Simulation summary

PBEsol run on Ta₂NbIn (space group #123) finished: elastic stiffness constant C33 = 207.9 GPa, elastic stiffness constant C44 = 93.24 GPa, polarization-averaged intraband plasma energy = 3.857 eV, intraband plasma energy for polarisation parallel to the basal plane = 4.160 eV, ρ × λ (directional average) = 15.44 10⁻¹⁶ Ω m², ρλ figure of merit for basal-plane transport = 13.46 10⁻¹⁶ Ω m²
HSE06 run on Sr₂YLaIr (space group #123) finished: elastic stiffness constant C33 = 96.47 GPa, elastic stiffness constant C44 = 18.36 GPa, Poisson's ratio νH in the Hill approximation = 0.294, longitudinal wave velocity of the polycrystalline aggregate = 3.416 km/s, transverse wave speed cT in a polycrystalline solid = 1.845 km/s, Debye temperature (elastic) = 180.7 K
rVV10 run on Hf₂TaSe₃Te₃ (space group #156) finished: elastic stiffness constant C33 = 45.96 GPa, elastic stiffness constant C44 = 13.26 GPa, Poisson's ratio νH in the Hill approximation = 0.238
PBEsol run on CaV2PdO8 (space group P-3) finished: elastic stiffness constant C33 = 112.2 GPa, elastic stiffness constant C44 = 23.36 GPa, Poisson's ratio νH in the Hill approximation = 0.268, longitudinal wave velocity of the polycrystalline aggregate = 4.165 km/s, transverse wave speed cT in a polycrystalline solid = 2.344 km/s, Debye temperature (elastic) = 326.4 K
LDA run on KGaO₂ (space group #194) finished: elastic stiffness constant C33 = 257.5 GPa, elastic stiffness constant C44 = 55.80 GPa, Poisson's ratio νH in the Hill approximation = 0.281, longitudinal wave velocity of the polycrystalline aggregate = 6.656 km/s, transverse wave speed cT in a polycrystalline solid = 3.674 km/s, Debye temperature (elastic) = 537.4 K
HSE06 run on HfZr₃Ag₂ (space group #99) finished: elastic stiffness constant C33 = 140.4 GPa, elastic stiffness constant C44 = 67.03 GPa, Poisson's ratio νH in the Hill approximation = 0.299, longitudinal wave velocity of the polycrystalline aggregate = 4.471 km/s, transverse wave speed cT in a polycrystalline solid = 2.396 km/s, Debye temperature (elastic) = 287.5 K
r2SCAN run on ZnInAl (space group #129) finished: elastic stiffness constant C33 = 100.6 GPa, elastic stiffness constant C44 = 18.83 GPa, Poisson's ratio νH in the Hill approximation = 0.364, longitudinal wave velocity of the polycrystalline aggregate = 3.802 km/s, transverse wave speed cT in a polycrystalline solid = 1.758 km/s, Debye temperature (elastic) = 220.8 K
PBEsol run on Ca₂CuInS₄ (space group #121) finished: elastic stiffness constant C33 = 74.12 GPa, elastic stiffness constant C44 = 2.08 GPa, Poisson's ratio νH in the Hill approximation = 0.448
PBEsol run on MoGeSi (space group #107) finished: elastic stiffness constant C33 = 424.9 GPa, elastic stiffness constant C44 = 175.1 GPa, Poisson's ratio νH in the Hill approximation = 0.179, longitudinal wave velocity of the polycrystalline aggregate = 7.303 km/s, transverse wave speed cT in a polycrystalline solid = 4.565 km/s, Debye temperature (elastic) = 620.3 K
r2SCAN run on Ti₄ZrN₄ (space group #87) finished: elastic stiffness constant C33 = 454.6 GPa, elastic stiffness constant C44 = 129.2 GPa, Poisson's ratio νH in the Hill approximation = 0.258, longitudinal wave velocity of the polycrystalline aggregate = 8.712 km/s, transverse wave speed cT in a polycrystalline solid = 4.976 km/s, Debye temperature (elastic) = 739.0 K
PBEsol run on Ba₃ZnO₄ (space group #167) finished: elastic stiffness constant C33 = 105.0 GPa, elastic stiffness constant C44 = 32.36 GPa, Poisson's ratio νH in the Hill approximation = 0.311, longitudinal wave velocity of the polycrystalline aggregate = 4.475 km/s, transverse wave speed cT in a polycrystalline solid = 2.345 km/s, Debye temperature (elastic) = 297.6 K
PBEsol run on Mg₄ZnO₅ (space group #160) finished: elastic stiffness constant C33 = 223.8 GPa, elastic stiffness constant C44 = 38.00 GPa, Poisson's ratio νH in the Hill approximation = 0.340, longitudinal wave velocity of the polycrystalline aggregate = 7.359 km/s, transverse wave speed cT in a polycrystalline solid = 3.620 km/s, Debye temperature (elastic) = 529.8 K